Computed values

KPt2Pb2 in C2/m by DFT-r2SCAN -> Drude plasma frequency 3.75 eV, RMS Fermi velocity 5.20 ×10⁵ m/s, figure of merit ρ0λ 20.5 ×10⁻¹⁶ Ω m², smallest intraband plasma frequency 2.99 eV, max. plasma freq. 4.68 eV, ρ × λ (best axis) 13.7 ×10⁻¹⁶ Ω m²
Ba3Sr7In4 in C2/m by DFT-r2SCAN -> P(EF) -81 %
FrCeZnSe3 in Cmcm by r2SCAN+rVV10 -> total magnetic moment per atom 0.00 μB per atom
Co5Pt4 in I4/mmm by DFT-r2SCAN -> formation energy from the elements -0.11 eV per atom